formula & symmetry & system & method & remark & result & expt. \\
\hline
V2GaC & P6_3/mmc, no. 194 & - & hybrid DFT (HSE06) & - & DOS near EF (about ±0.2 eV) 0.415 states/eV per atom & - \\
NbNi4Ga & C2/m, no. 12 & +1% (010) biaxial strain & DFT-LDA & - & DOS near EF (about ±0.2 eV) 0.724 states/eV per atom & - \\
Ge3Si3C2 & R3m & - & DFT (r2SCAN) & - & DOS near EF (about ±0.2 eV) 0.119 states/eV per atom & - \\
Ba2SrRuS6 & R-3 & - & PBEsol+SOC & not the ground state & DOS near EF (about ±0.2 eV) 0.971 states/eV per atom; largest atomic spin magnetic moment 1.180 μB; maximum absolute m_orb over all atomic sites 0.009 μB & - \\
Pb2In2STe4 & P-3m1, no. 164 & - & rVV10 & - & DOS near EF (about ±0.2 eV) 0.128 states/eV per atom; shear modulus (VRH average) 5.51 GPa; E_VRH 15.71 GPa; C11 56.68 GPa; C12 35.37 GPa; C13 24.93 GPa & - \\
Ti3Sn & Pm-3m, no. 221 & -0.8% (001) biaxial strain & DFT (r2SCAN) & - & DOS near EF (about ±0.2 eV) 1.253 states/eV per atom; average band velocity magnitude at EF 2.122 10⁵ m/s; energy difference ΔE with respect to the unstrained lattice 0.749 meV/atom; direction-averaged in-plane stress σip (positive for tension) -0.697 GPa & - \\
hcp aluminium & P6_3/mmc, no. 194 & ε_[0001] = -0.8%, uniaxial & vdW-DF2 & - & DOS near EF (about ±0.2 eV) 0.424 states/eV per atom; average band velocity magnitude at EF 15.35 10⁵ m/s; energy difference ΔE with respect to the unstrained lattice 0.105 meV/atom; stress along the uniaxial loading direction (positive for tension) -0.460 GPa & - \\
cubic Heusler MnNi2Ga & - & - & hybrid DFT (HSE06) & - & DOS near EF (about ±0.2 eV) 0.158 states/eV per atom; spin polarization ratio near the Fermi energy 36.23 %; largest atomic spin magnetic moment 4.158 μB & ordered moment 3.86 μB (L2_1, for Mn) \\
Zn2CoSn & P6_3/mmc, no. 194 & - & hybrid DFT (HSE06) & - & DOS near EF (about ±0.2 eV) 0.239 states/eV per atom & - \\
LaPdGeO & P4/nmm, no. 129 & - & DFT (r2SCAN) & - & DOS near EF (about ±0.2 eV) 0.272 states/eV per atom & - \\
Ca2AuZn3 & R-3m & - & DFT-LDA & - & DOS near EF (about ±0.2 eV) 0.507 states/eV per atom & - \\
BaIrGe & P4/nmm, no. 129 & +1.5% (001) biaxial strain & DFT-LDA & - & DOS near EF (about ±0.2 eV) 0.694 states/eV per atom & - \\
BaVNiP2 & I-4m2 & +1.6% biaxial strain in the (110) plane & DFT (PBEsol) & - & DOS near EF (about ±0.2 eV) 0.455 states/eV per atom; spin polarization ratio near the Fermi energy 51.31 %; largest atomic spin magnetic moment 0.883 μB; energy difference ΔE with respect to the unstrained lattice 4.773 meV/atom; direction-averaged in-plane stress σip (positive for tension) 2.476 GPa & - \\
Pt3Cu2Ge & Cmmm, no. 65 & - & DFT-LDA & - & DOS near EF (about ±0.2 eV) 0.309 states/eV per atom & - \\
Ca2Rh3Al & R-3m, no. 166 & - & WC & - & DOS near EF (about ±0.2 eV) 0.516 states/eV per atom & - \\
Mg2PtPd & P4/mmm, no. 123 & - & optB88-vdW & - & DOS near EF (about ±0.2 eV) 0.274 states/eV per atom; average band velocity magnitude at EF 9.204 10⁵ m/s & - \\